Crystal	Space group	System	Functional	Result
Bi3SbTe6	P21/m, #11	(10-3) slab	r2SCAN+rVV10	surface energy γ 0.24 J m-2
Fe2Ta3Si	Pm, #6	-	r2SCAN meta-GGA	atomic volume 14.5 Å^3/atom